formula; system; functional; remark; harmonic wavenumber [cm-1]
alpha-cristobalite SiO₂ (101) surface carrying 4.9 × 10¹⁴ single silanols/cm²; band of the bend of OH bonded to Hf and Si (one mode per cell) at the reacting site before the step O-HfCl3* + H2O2 → O-HfCl2(OOH)* + HCl (earlier: HfCl4 binds at O-H and loses Cl as HCl), simulation cell of 1.6 nm²; HSE06-D3(BJ); such values missed their lab check in r2SCAN+rVV10; 1129